First-principles data

PET-MAD-S 1.6 (machine-learned potential) gives YZrZn2 (#38) (remark: without LO-TO splitting) a highest optical phonon frequency at Γ of 204 1/cm. hybrid DFT (HSE06) predicts that La3In2 (Immm) (-1.2% biaxial strain in the (010) plane) has a volume per atom of 31.9 A^3/atom. DFT (r2SCAN) predicts that Ni3Sn (#139) has a DOS near E_F (about ±0.2 eV) of 0.614 states/eV per atom and an average Fermi velocity of 4.133 10⁵ m/s. DFT (r2SCAN) gives SrAl2C2 (P-3m1) (remark: without LO-TO splitting) a highest optical phonon frequency at Γ of 579 1/cm.